Simulation summary

rhombohedral LuCo<sub>3</sub>Pt<sub>2</sub>Sb (R-3m, rhombohedral) was studied in PBE, where its maximum spin magnetic moment on a single atom equals 1.420 μ_B.